suspended 6-cation-layer-thick TiO2 membrane cut parallel to the (112) plane of anatase (I41/amd), adsorbate density 3 H2O/29 Å² on each face by PBEsol on r2SCAN+rVV10 geometries (remark: not checked against measurements; these methods wrongly put other TiO2 phases below rutile) => energy relative to bulk rutile (P42/mnm) and isolated H2O at 0 K -281.8 meV per cation, bulk energy of the corresponding polymorph with respect to rutile (P42/mnm) -63.4 meV per cation
freestanding (110)-oriented rutile GeO2 (P42/mnm) film 4 cation layers thick, 2×1 supercell, 5 H2O adsorbed on each surface per 36 Å² cell by one-shot HSE06 on r2SCAN+rVV10 orbitals and geometries (remark: not checked against measurements) => energy relative to bulk rutile (P42/mnm) and isolated H2O at 0 K -203.4 meV per cation